Calculations on a surface O atom (bonded to Si, and to Si of the adsorbate; 0.4 Å below the adsorbate-free surface's top heavy atom) beside the adsorbed product of the step O-H* + Si(nPr)Cl3 → O-Si(nPr)Cl2* + HCl on amorphous SiO2 bearing 4.1 OH groups per square nanometer (at a coverage of 0.69/nm²) with r2SCAN+rVV10 (remark: one small patch, and a learned potential made the glass; the surface is metastable, as it has a lower form; the product may have lower forms) yield a bond length O-Si of 1.61 Å and a bond length O-Si (to the adsorbate) of 1.61 Å.